According to LDA, ZrO2 (polar orthorhombic Pca2₁) doped with Al on 12.5% of the cation sublattice and charge-balanced by vacancies on 3.12% of O sites ((111) film, biaxial strain ε = +2%, one quasi-random cation arrangement in a Zr28Al4O62 cell) (remark: not checked against measurements; the polar phase is strongly distorted) has a lattice constant a of 5.194 Å, a lattice constant b of 4.998 Å and a lattice constant c of 5.057 Å.
At the r²SCAN+rVV10 level, ZrO2 (polar orthorhombic Pca2₁) doped with Tb on 18.8% of the cation sublattice and charge-balanced by vacancies on 4.69% of O sites (zero stress, one Zr26Tb6O61 special quasirandom structure (SQS)) (remark: not checked against measurements; the polar phase is strongly distorted; a more distorted form of the stress-free polar phase is lower) shows a lattice constant a of 5.249 Å, a lattice constant b of 5.139 Å and a lattice constant c of 5.171 Å.
At the PBEsol level, Na/Nb co-doped BaTiO3 perovskite (1 Na replacing Ba and 1 Nb replacing Ti per 8 f.u.) (one quasi-random atomic arrangement, vanishing stress tensor, symmetry R3m, pseudo-cubic axes a, b, c from shortest to longest) (remark: not checked against measurements) shows a lattice constant a of 3.987 Å, a lattice constant b of 3.987 Å, a lattice constant c of 3.987 Å, a volume per formula unit of 63.37 Å³, a mean bond angle at the anions that join octahedra of 172.8 degrees and a largest deviation of a cell angle from 90° of 0.1 degrees.
According to LDA, Sr,Ta-codoped polar orthorhombic HfO2 (Pca2₁) with 3.12% Sr and 6.25% Ta on the cation sites (zero stress, one Hf29Ta2SrO64 special quasirandom structure (SQS)) (remark: not checked against measurements) has a lattice constant a of 5.190 Å, a lattice constant b of 4.986 Å and a lattice constant c of 5.008 Å.
At the PBEsol level, Zn/Zr co-doped rocksalt Al0.75Sc0.25N with 8.33% Zn and 8.33% Zr on the cation sites (zero stress, one Al28Sc12Zr4Zn4N48 special quasirandom structure (SQS)) (remark: not checked against measurements) shows a lattice constant a of 4.248 Å.
According to r²SCAN+rVV10, (Sr, Hf) co-doped layered hexagonal GaN with 12.5% Sr and 12.5% Hf on the cation sites, layers held flat (zero stress, one Ga36Sr6Hf6N48 special quasirandom structure (SQS)) (remark: not checked against measurements) has a lattice constant a of 3.475 Å and a lattice constant c of 4.767 Å.
At the r2SCAN level, (Sr, Sn) co-doped layered hexagonal AlN with 8.33% Sr and 8.33% Sn on the cation sites, layers held flat (zero stress, one Al40Sr4Sn4N48 special quasirandom structure (SQS)) (remark: not checked against measurements) shows a lattice constant a of 3.399 Å and a lattice constant c of 4.378 Å.
According to r2SCAN, Zn0.67Mg0.33O, layered hexagonal, buckling suppressed by constraint, Sc dopant on 12.5% and compensating V_cation on 6.25% of cation sites (zero stress, one Zn23Mg16Sc6O48 special quasirandom structure (SQS)) (remark: not checked against measurements) has a lattice constant a of 3.495 Å and a lattice constant c of 4.344 Å.
According to PBEsol, TiO2 in the rutile structure with Lu on 1 of the Ti sites and H on 1 of the interstitial sites in 16 formula units (most stable ordering identified (P1), optimized at zero stress, undistorted rutile axes labeled so that a ≤ b) (remark: not checked against measurements; the rutile cell can't hold a distortion that may lower it) has a lattice constant a of 4.586 Å, a lattice constant b of 4.662 Å, a lattice constant c of 2.973 Å, a volume per formula unit of 31.78 Å³ and a largest deviation of a cell angle from 90° of 0.8 degrees.
At the LDA level, Mg/Ge co-doped rocksalt AlN with 8.33% Mg and 8.33% Ge on the cation sites (zero stress, one Al40Mg4Ge4N48 special quasirandom structure (SQS)) (remark: not checked against measurements) shows a lattice constant a of 4.042 Å.
At the r²SCAN+rVV10 level, Zn0.67Mg0.33O, layered hexagonal, buckling suppressed by constraint, La dopant on 8.33% and compensating V_cation on 4.17% of cation sites (zero stress, one Zn26Mg16La4O48 special quasirandom structure (SQS)) (remark: not checked against measurements) shows a lattice constant a of 3.512 Å and a lattice constant c of 4.383 Å.
According to HSE06, wurtzite GaN with Mg on 37.5% of the cation sites and Mo on 12.5% of the cation sites (stress-free, one quasi-random Ga24Mg18Mo6N48 cell) (remark: not checked against measurements) has a lattice constant a of 3.300 Å and a lattice constant c of 5.215 Å.